{"compound": "CuSbS₂ (copper antimony disulphide)", "space_group": "C2/m", "observed": "CuSbS2 (Pnma): optical gap 1.5 eV (surface oxidised to antimony oxide, optical measurements)", "method": "r2SCAN", "calculated bandgap [eV]": 0.0}
{"compound": "RbTaF3", "space_group": "Pm-3m", "system": "on the lattice of RbVF3", "method": "PBE", "remark": "doubtful: a missing or small moment may come from starting with too little spin, or none", "calculated bandgap [eV]": 0.0}